First-principles data

## amorphous SiO2 with a free OH density of 1.4 nm⁻², etch step (*O)3Si(OH) + HF(g) → (*O)3SiF + H2O(g) (HF replacing OH), reaction site: Si, initial bonds to O: 1.62, 1.63, 1.65 and 1.66 Å, bond broken: 1.62 Å, cell area: 1.45 nm²
HSE06-D3(BJ)//r²SCAN+rVV10 with a ωB97M-V cluster correction results
remark: not checked against measurements; one patch of a glass that a learned potential made; one site of one small amorphous model; the surface is metastable, as it has a lower form
adsorption energy of the pre-reaction complex (negative if exothermic): -0.41 eV
net energy change from isolated reactants to isolated products: -0.37 eV
E(adsorbed products) − E(separated reactants): -0.44 eV
E_des of the gaseous product: 0.07 eV

## H-terminated Si(100)-(2×1) with one H per dimer atom, reaction Si-H* + SiH3(NSi2H6) → Si-NSi2H6* + SiH4 (ligand's swap with surface hydrogen), in-plane supercell area of 1.18 nm²
HSE06-D3(BJ)//r²SCAN+rVV10 with a ωB97M-V cluster correction results
remark: not checked against measurements
energy of adsorption of the unreacted species (exothermic taken as negative): -0.60 eV
net energy change from isolated reactants to isolated products: -0.30 eV
ΔE_rxn from separated reactants to products still adsorbed on the surface: -0.51 eV
energy required to desorb the gaseous product: 0.21 eV

## adsorbate-free α-Al2O3(0001), etch step CH2F2(g) → CH2F (on 1 O) + F (on 1 Al) (CH2F2 breaking its C-F bond), simulation cell of 1.37 nm²
HSE06-D3(BJ)//r²SCAN+rVV10 results
remark: not checked against measurements
adsorption energy of the pre-reaction complex (negative if exothermic): -0.85 eV
E_rxn (product minus isolated reactants): -2.02 eV

## otherwise H-covered 4H-SiC(000-1), reaction NH3(g) → NH2* + H* (dissociative adsorption) at two neighbouring top atoms (bare C and bare C), 0.98 nm² cell
rev-vdW-DF2//r²SCAN+rVV10 results
remark: not checked against measurements
precursor-state adsorption energy before reaction (negative = bound): -1.23 eV
energy change on going from the separated reactants to the product: -3.08 eV

## β-Si3N4(0001) with 6.0 F and 6.0 NH per nm², ligand transfer F* + Si(CH3)4 → CH3* + SiF(CH3)3, which hands CH3 to a top Si atom (originally bonded to 3 N and 1 F), 1.50 nm² cell
r²SCAN+rVV10 results
remark: not checked against measurements
adsorption energy of the unreacted molecule (negative = exothermic): -0.37 eV
energy of reaction between the separated reactants and the separated products: 0.09 eV
reaction energy to the adsorbed products, referenced to the separated reactants, excluding desorption: -0.50 eV
energy change on desorption of the gaseous product: 0.59 eV

## bare bixbyite In2O3(111), ligand transfer O* + COF2 → O-COF* + F*, which hands F to a top In atom (originally bonded to 5 O), 1.78 nm² cell
HSE06-D3(BJ)//r²SCAN+rVV10 results
remark: not checked against measurements
adsorption energy of the unreacted molecule (negative = exothermic): -1.42 eV
energy change from the separated reactants to the product: -1.36 eV

## Si(001)-(2×1):H with one Ge atom in the nearest like top-layer position not directly bonded to the reaction site, which is itself not part of the H coverage, reaction Si2H6(g) → SiH3* + SiH3* (dissociative adsorption) at the two atoms of one dimer (bare Si and bare Si), A = 2.36 nm² per surface cell
HSE06-D3(BJ)//r²SCAN+rVV10 with a ωB97M-V cluster correction results
remark: not checked against measurements
precursor-state adsorption energy before reaction (negative = bound): -0.52 eV
energy change on going from the separated reactants to the product: -2.79 eV

## pristine Cu(111) surface, reaction MoO2Cl2 → MoOCl2* + O* (dissociative adsorption), A = 0.88 nm² per surface cell
RPBE//r²SCAN+rVV10 results
remark: not checked against measurements
precursor-state adsorption energy before reaction (negative = bound): 0.49 eV

## clean wurtzite ZnO(10-10) surface, ligand transfer O* + TiF4 → O-TiF3* + F*, which hands F to a top Zn atom (originally bonded to 3 O), surface area of 1.34 nm² per cell
ωB97M-V//r²SCAN+rVV10 results
remark: not checked against measurements
adsorption energy of the unreacted molecule (negative = exothermic): -2.46 eV

## bare Ge(111), with adatoms and rest atoms (2×2), etch step NF3(g) → F (on 1 Ge) + NF2 (near the surface, with no covalent bond to it) (NF3 breaking its N-F bond), surface area of 1.66 nm² per cell
RPBE//r²SCAN+rVV10 results
remark: not checked against measurements
adsorption energy of the unreacted molecule (negative = exothermic): 0.14 eV

## amorphous HfO2 with 6.7 F per nm², etch step HBr(g) → Br (on 1 Hf) + H (on 1 O) (HBr splitting its H-Br bond, starting over Hf and O), 1.19 nm² cell
RPBE//r²SCAN+rVV10 results
remark: not checked against measurements; one patch of a glass that a learned potential made; the surface is metastable, as it has a lower form
adsorption energy of the unreacted molecule (negative = exothermic): 0.04 eV
energy change from the separated reactants to the product: -0.43 eV

## bare cubic TaN(100), distorted, etch step *NH + HCl(g) → Cl (on 1 Ta) + *NH-H (HCl splitting its H-Cl bond; once the site has reacted with 1 HCl), surface area of 1.54 nm² per cell
rev-vdW-DF2//r²SCAN+rVV10 results
remark: not checked against measurements; its electronic state is in doubt; the ideal slab's distortion is peculiar to this cell
adsorption energy of the unreacted molecule (negative = exothermic): -0.28 eV
energy change from the separated reactants to the product: -2.15 eV

## amorphous HfF4, ligand transfer F* + AlCl(CH3)2 → Cl* + AlF(CH3)2, which hands Cl to a top Hf atom (originally bonded to 6 F), 1.39 nm² cell
HSE06-D3(BJ)//r²SCAN+rVV10 results
remark: not checked against measurements; a ligand has nearly transferred in the adsorbed state; one site of one small amorphous model
adsorption energy of the unreacted molecule (negative = exothermic): -1.80 eV

## clean GaN(10-10) slab, etch step *GaCl + Cl2(g) → *GaCl-Cl + Cl (on 1 N) (Cl2 splitting its Cl-Cl bond; once the site has reacted with 1 Cl2), surface area of 0.99 nm² per cell
rev-vdW-DF2//r²SCAN+rVV10 results
remark: not checked against measurements
adsorption energy of the unreacted molecule (negative = exothermic): -0.75 eV

## α-AlF3(01-12) at its sixfold-coordinated site, ligand transfer F* + Hacac → acac* + HF, which hands acac to a top Al atom (originally bonded to 6 F), surface area of 1.92 nm² per cell
HSE06-D3(BJ)//r²SCAN+rVV10 results
remark: not checked against measurements
adsorption energy of the unreacted molecule (negative = exothermic): -2.22 eV
reaction energy to the adsorbed products, referenced to the separated reactants, excluding desorption: -2.15 eV
reaction energy from the separated reactants to the separated products, in the surface's lowest form found: -1.23 eV